First-principles data

InMnVF6(11-20) (P312), 8.2 Å film / r²SCAN+rVV10 / largest local magnetic moment (spin contribution) 4.441 Bohr magnetons